DFT results

* Re2Cd2O7 in Fd-3m: revPBE spin magnetic moment of Re 0.00 μ_B